{"formula": "Rh3PtGa2", "sg": "P2/m", "case": "neutral Rh vacancy (12-fold site), 24-atom cell", "xc": "DFT-r2SCAN", "mean outward relaxation of the nearest neighbours around the defect [Å]": -0.041, "max. displacement of host atoms [Å]": 0.085}
{"formula": "PbCdSn2Se4", "sg": "P2/m, #10", "case": "Cd_{Sn}⁰ defect (site 2 of 2), 32-atom supercell", "xc": "DFT-r2SCAN", "mean outward relaxation of the nearest neighbours around the defect [Å]": -0.080, "max. displacement of host atoms [Å]": 0.301}
{"formula": "Ta3TiVC5", "sg": "R3m, #160", "case": "v_{C}⁰ defect (site 4 of 5), 40-atom supercell", "xc": "DFT-r2SCAN", "mean outward relaxation of the nearest neighbours around the defect [Å]": 0.064}
{"formula": "BaScAuSe3", "sg": "P21/m", "case": "neutral Ba vacancy, 24-atom cell", "xc": "DFT-r2SCAN", "mean outward relaxation of the nearest neighbours around the defect [Å]": 0.037, "max. displacement of host atoms [Å]": 1.022}
{"formula": "La2YO3", "sg": "P-3m1, #164", "case": "V_{La}⁰ defect, 24-atom supercell", "xc": "DFT-r2SCAN", "mean outward relaxation of the nearest neighbours around the defect [Å]": 0.054, "max. displacement of host atoms [Å]": 0.085}
{"formula": "NaInSeTe", "sg": "Cc, #9", "case": "V_{Se}⁰ defect, 32-atom supercell", "xc": "DFT-r2SCAN", "mean outward relaxation of the nearest neighbours around the defect [Å]": -0.312, "max. displacement of host atoms [Å]": 1.029}
{"formula": "Mg2AlBiO6", "sg": "R3", "case": "neutral Bi vacancy, 40-atom cell", "xc": "DFT-r2SCAN", "mean outward relaxation of the nearest neighbours around the defect [Å]": 0.182, "max. displacement of host atoms [Å]": 0.268}
{"formula": "Ti2Ni3Cu3", "sg": "R32, #155", "case": "Ni_{Ti}⁰ defect, 32-atom supercell", "xc": "DFT-r2SCAN", "mean outward relaxation of the nearest neighbours around the defect [Å]": -0.055, "max. displacement of host atoms [Å]": 0.215}
{"formula": "ScPdP", "sg": "P31m, #157", "case": "Sc_{Pd}⁰ defect, 27-atom supercell", "xc": "DFT-r2SCAN", "mean outward relaxation of the nearest neighbours around the defect [Å]": 0.037, "max. displacement of host atoms [Å]": 0.112}
{"formula": "Ir3Co", "sg": "Pmmm, #47", "case": "Co_{Ir}⁰ defect (next to 2 Co and 10 Ir), 32-atom supercell", "xc": "DFT-r2SCAN", "mean outward relaxation of the nearest neighbours around the defect [Å]": -0.018, "max. displacement of host atoms [Å]": 0.023}
{"formula": "Rb3Mn2Br7", "sg": "I4/mmm", "case": "neutral Rb vacancy (12-fold site), 24-atom cell", "xc": "DFT-r2SCAN", "remark": "not the ground state", "mean outward relaxation of the nearest neighbours around the defect [Å]": 0.006, "max. displacement of host atoms [Å]": 0.106}
{"formula": "Y3Cu7Zn2", "sg": "C2/m, #12", "case": "V_{Y}⁰ defect (16-fold site), 36-atom supercell", "xc": "DFT-r2SCAN", "mean outward relaxation of the nearest neighbours around the defect [Å]": -0.038, "max. displacement of host atoms [Å]": 0.456}
{"formula": "YNb2Al4", "sg": "I4/mmm, #139", "case": "Nb_{Al}⁰ defect, 28-atom supercell", "xc": "DFT-r2SCAN", "mean outward relaxation of the nearest neighbours around the defect [Å]": 0.000, "max. displacement of host atoms [Å]": 0.122}
{"formula": "PdAu5In2", "sg": "Pbam", "case": "neutral Pd vacancy, 32-atom cell", "xc": "DFT-r2SCAN", "mean outward relaxation of the nearest neighbours around the defect [Å]": -0.040, "max. displacement of host atoms [Å]": 0.098}
{"formula": "FeIrO4", "sg": "I41md, #109", "case": "V_{Ir}⁰ defect, 24-atom supercell", "xc": "DFT-PBEsol", "mean outward relaxation of the nearest neighbours around the defect [Å]": 0.116, "max. displacement of host atoms [Å]": 0.205}
{"formula": "NbVI6", "sg": "P-31m, #162", "case": "v_{I}⁰ defect, 24-atom supercell", "xc": "r2SCAN+D3(BJ)", "mean outward relaxation of the nearest neighbours around the defect [Å]": 0.417, "max. displacement of host atoms [Å]": 0.539}
{"formula": "Ge2Si3C2", "sg": "Cm, #8", "case": "C_{Ge}⁰ defect (site 1 of 4), 42-atom supercell", "xc": "DFT-r2SCAN", "mean outward relaxation of the nearest neighbours around the defect [Å]": -0.364, "max. displacement of host atoms [Å]": 0.386}
{"formula": "ScHf4N5", "sg": "R-3m, #166", "case": "V_{N}⁰ defect (site 2 of 3), 30-atom supercell", "xc": "DFT-r2SCAN", "mean outward relaxation of the nearest neighbours around the defect [Å]": 0.039, "max. displacement of host atoms [Å]": 0.058}
{"formula": "NiAgCu5", "sg": "I4mm, #107", "case": "V_{Cu}⁰ defect (site 4 of 5), 35-atom supercell", "xc": "DFT-r2SCAN", "mean outward relaxation of the nearest neighbours around the defect [Å]": -0.019, "max. displacement of host atoms [Å]": 0.056}
{"formula": "Ca2Pd9Bi", "sg": "P4/mmm, #123", "case": "V_{Pd}⁰ defect (site 3 of 4), 24-atom supercell", "xc": "DFT-r2SCAN", "mean outward relaxation of the nearest neighbours around the defect [Å]": 0.013, "max. displacement of host atoms [Å]": 0.060}
{"formula": "RuSn", "sg": "Pm-3m, #221", "case": "V_{Sn}⁰ defect, 32-atom supercell", "xc": "DFT-r2SCAN", "mean outward relaxation of the nearest neighbours around the defect [Å]": 0.075, "max. displacement of host atoms [Å]": 0.128}
{"formula": "In2AlN3", "sg": "Cm, #8", "case": "V_{N}⁰ defect (site 2 of 6), 36-atom supercell", "xc": "DFT-r2SCAN", "mean outward relaxation of the nearest neighbours around the defect [Å]": 0.044, "max. displacement of host atoms [Å]": 0.295}
{"formula": "Ag4InBi", "sg": "F-43m", "case": "neutral Bi-on-Ag antisite, 24-atom cell", "xc": "DFT-r2SCAN", "mean outward relaxation of the nearest neighbours around the defect [Å]": 0.103, "max. displacement of host atoms [Å]": 0.309}
{"formula": "Au2In3Sn", "sg": "P-4m2, #115", "case": "V_{In}⁰ defect (site 1 of 3), 24-atom supercell", "xc": "DFT-r2SCAN", "mean outward relaxation of the nearest neighbours around the defect [Å]": 0.020, "max. displacement of host atoms [Å]": 0.119}